First-principles data

According to binary-encounter-Bethe (BEB) theory on G0W0 levels//ωB97X-D3(BJ), gaseous GaH(OH)2 (name: hydridodihydroxogallium) (remark: not checked against measurements) has an electron energy at the peak of the ionization cross section of 92 eV.

At the binary-encounter-Bethe (BEB) theory on G0W0 levels//ωB97X-D3(BJ) level, gaseous Se(NHMe)(NEtMe) (name: (ethylmethylamido)(methylamido)selenium) (remark: not checked against measurements) shows an electron energy at the peak of the ionization cross section of 70 eV.

At the binary-encounter-Bethe (BEB) theory on G0W0 levels//ωB97X-D3(BJ) level, gaseous InClBr (name: bromochloroindium) (remark: not checked against measurements) shows an electron energy at the peak of the ionization cross section of 66 eV.

At the binary-encounter-Bethe (BEB) theory on G0W0 levels//ωB97X-D3(BJ) level, gaseous SnMe3(Me-amd) (name: (N,N'-dimethylacetamidinato)trimethyltin) (remark: not checked against measurements) shows an electron energy at the peak of the ionization cross section of 70 eV.

At the binary-encounter-Bethe (BEB) theory on G0W0 levels//ωB97X-D3(BJ) level, gaseous SiF3(OiPr) (name: trifluoro(isopropoxy)silane) (remark: not checked against measurements) shows an electron energy at the peak of the ionization cross section of 93 eV.

At the binary-encounter-Bethe (BEB) theory on G0W0 levels//ωB97X-D3(BJ) level, gaseous AlCl2(OH2) (name: aquadichloroaluminium) (remark: not checked against measurements) shows an electron energy at the peak of the ionization cross section of 66 eV.

According to binary-encounter-Bethe (BEB) theory on G0W0 levels//ωB97X-D3(BJ), gaseous GaMe2(hfac) (name: (hexafluoroacetylacetonato)dimethylgallium) (remark: not checked against measurements) has an electron energy at the peak of the ionization cross section of 97 eV.

At the binary-encounter-Bethe (BEB) theory on G0W0 levels//ωB97X-D3(BJ) level, gaseous GaH2(NMe3) (name: dihydrido(trimethylamine)gallium) (remark: not checked against measurements) shows an electron energy at the peak of the ionization cross section of 72 eV.

According to binary-encounter-Bethe (BEB) theory on G0W0 levels//ωB97X-D3(BJ), gaseous GeMe3(dmae) (name: (2-dimethylaminoethoxy)trimethylgermane) (remark: not checked against measurements) has an electron energy at the peak of the ionization cross section of 73 eV.

According to binary-encounter-Bethe (BEB) theory on G0W0 levels//ωB97X-D3(BJ), gaseous CF2 (name: difluorocarbene) (remark: not checked against measurements) has an electron energy at the peak of the ionization cross section of 112 eV.

At the binary-encounter-Bethe (BEB) theory on G0W0 levels//ωB97X-D3(BJ) level, gaseous C2H5F (name: fluoroethane) (remark: not checked against measurements) shows an electron energy at the peak of the ionization cross section of 89 eV.

At the binary-encounter-Bethe (BEB) theory on G0W0 levels//ωB97X-D3(BJ) level, gaseous GaCl(NMe3) (name: chloro(trimethylamine)gallium) (remark: not checked against measurements) shows an electron energy at the peak of the ionization cross section of 71 eV.

According to binary-encounter-Bethe (BEB) theory on G0W0 levels//ωB97X-D3(BJ), gaseous GaMe2(OH2) (name: aquadimethylgallium) (remark: not checked against measurements) has an electron energy at the peak of the ionization cross section of 72 eV.

According to binary-encounter-Bethe (BEB) theory on G0W0 levels//ωB97X-D3(BJ), gaseous InMe(vinyl) (name: methyl(vinyl)indium) (remark: not checked against measurements) has an electron energy at the peak of the ionization cross section of 70 eV.

According to binary-encounter-Bethe (BEB) theory on G0W0 levels//ωB97X-D3(BJ), gaseous Hguan (name: N,N'-diisopropyl-N'',N''-dimethylguanidine) (remark: not checked against measurements) has an electron energy at the peak of the ionization cross section of 74 eV.

According to binary-encounter-Bethe (BEB) theory on G0W0 levels//ωB97X-D3(BJ), gaseous SnMeBr3 (name: tribromo(methyl)tin) (remark: not checked against measurements) has an electron energy at the peak of the ionization cross section of 61 eV.